With r2SCAN, we obtain for an O atom (bonded to 1 In, 1 Ga and 2 Zn; to 2 In, 1 Ga and 1 Zn without the defect; 2.78 Å from the defect) at an O vacancy (charge +2; the missing O was bonded to 2 In and 2 Zn; nearest metals In at 2.0 Å, Zn at 2.5 Å, In at 2.6 Å, Zn at 3.1 Å and Zn at 3.3 Å) in amorphous InGaZnO4 of low density (5.53 g/cm³) (remark: such values missed their lab check; a learned potential made the glass; includes a lasting rearrangement of the glass) a ¹⁷O QCC (C_Q) of 3.33 MHz and an asymmetry ηQ of the quadrupole coupling tensor of 0.39.